{"compound": "stannite-type Cu2HgSnTe4", "method": "r²SCAN", "lowest optical phonon at the zone centre (negative if imaginary) [cm⁻¹]": 36.23}
{"compound": "hexagonal PtSn", "method": "HSE", "lowest optical phonon at the zone centre (negative if imaginary) [cm⁻¹]": 78.58}
{"compound": "CuAuSn", "space_group": "#139", "method": "GGA-PBEsol", "lowest optical phonon at the zone centre (negative if imaginary) [cm⁻¹]": 39.17}
{"compound": "Ga5P4Sb", "space_group": "Cm", "system": "on the lattice of Ga5As4Sb", "method": "GGA-PBEsol", "lowest optical phonon at the zone centre (negative if imaginary) [cm⁻¹]": 61.64}
{"compound": "Ga2AlPSb2", "space_group": "#156", "system": "+1% (10-10) biaxial strain", "method": "GGA-PBEsol", "lowest optical phonon at the zone centre (negative if imaginary) [cm⁻¹]": 43.27}
{"compound": "Zn2PbO4", "space_group": "Fd-3m", "method": "GGA-PBEsol", "lowest optical phonon at the zone centre (negative if imaginary) [cm⁻¹]": 96.71}
{"compound": "Sr2CrO2Cl2", "space_group": "#139", "method": "r²SCAN", "remark": "not the ground state", "lowest optical phonon at the zone centre (negative if imaginary) [cm⁻¹]": 93.30}
{"compound": "Li2BaCaSb2", "space_group": "P-3m1", "method": "AM05", "lowest optical phonon at the zone centre (negative if imaginary) [cm⁻¹]": 69.64}
{"compound": "SiO2", "space_group": "#5", "system": "-0.8% (010) biaxial strain", "method": "SevenNet-0+D3(BJ) (machine-learned potential)", "lowest optical phonon at the zone centre (negative if imaginary) [cm⁻¹]": 32.10}
{"compound": "Zr3SiO8", "space_group": "#121", "method": "GGA-PBEsol", "lowest optical phonon at the zone centre (negative if imaginary) [cm⁻¹]": 130.9}
{"compound": "Mo5PtAl2", "space_group": "#115", "method": "GGA-PBEsol", "lowest optical phonon at the zone centre (negative if imaginary) [cm⁻¹]": 80.81, "resistivity from phonons at 300 K (in the basal plane) [μΩ cm]": 77.95, "resistivity from phonons at 300 K (along c) [μΩ cm]": 86.82, "electron-phonon coupling constant λ": 1.029, "electrons' mean free path at 300 K [nm]": 2.061}
{"compound": "L12 Mn3Ge", "space_group": "#221", "method": "r²SCAN", "lowest optical phonon at the zone centre (negative if imaginary) [cm⁻¹]": 182.1}
{"compound": "CsAgPtF6", "space_group": "#149", "method": "GGA-PBEsol", "lowest optical phonon at the zone centre (negative if imaginary) [cm⁻¹]": 32.68, "mean electronic relative permittivity": 2.441, "long-wavelength refractive index (mean over directions)": 1.562, "birefringence (extraordinary less ordinary index)": -0.139}
{"compound": "Pb2CdSnS4", "space_group": "R-3m", "method": "r²SCAN", "lowest optical phonon at the zone centre (negative if imaginary) [cm⁻¹]": 35.45}
{"compound": "Al2Ge", "space_group": "#164", "method": "LDA", "lowest optical phonon at the zone centre (negative if imaginary) [cm⁻¹]": 186.9}
{"compound": "BaAuSn", "space_group": "P-6m2", "method": "GGA-PBEsol", "lowest optical phonon at the zone centre (negative if imaginary) [cm⁻¹]": 73.02}